Sr(SH)Cl (No. 12)
functional: HSE06
computed monolayer band gap: 5.39 eV